DFT results

[Ga(C$_2$F$_3$O$_2$)(H$_2$O)$_5$]²⁺ dissolved in water, octahedral, singlet, ligand bound by 1 carboxyl O; ligand, in any protonation state: trifluoroacetate by B3LYP-D4/C-PCM with no outer waters => bond length from Ga to the ligand's carboxyl O 1.952 Å, shortest bond length from Ga to water 1.996 Å, longest bond length from Ga to water 2.012 Å
[Ga(C$_2$HO$_4$)(H$_2$O)$_5$]²⁺ dissolved in water, octahedral, singlet, ligand bound by 1 carboxyl O, protonated at carboxyl O; ligand, in any protonation state: oxalate by B3LYP-D4/C-PCM with no outer waters => bond length from Ga to the ligand's carboxyl O 1.949 Å, shortest bond length from Ga to water 1.990 Å, longest bond length from Ga to water 2.020 Å
[Ga(C$_2$H$_3$O$_2$)(OH)(H$_2$O)$_4$]⁺ dissolved in water, octahedral, singlet, ligand bound by 1 carboxyl O; ligand, in any protonation state: acetate by B3LYP-D4/C-PCM with no outer waters => bond length from Ga to the ligand's carboxyl O 1.957 Å, bond length from Ga to hydroxide 1.855 Å, shortest bond length from Ga to water 2.024 Å, longest bond length from Ga to water 2.087 Å
[Ga(C$_2$H$_2$O$_2$S)(H$_2$O)$_4$]⁺ dissolved in water, octahedral, singlet, ligand bound by 1 carboxyl O and 1 thiol S; ligand, in any protonation state: thioglycolate by B3LYP-D4/C-PCM with no outer waters => bond length from Ga to the ligand's carboxyl O 1.955 Å, bond length from Ga to the ligand's thiol S 2.274 Å, shortest bond length from Ga to water 2.054 Å, longest bond length from Ga to water 2.097 Å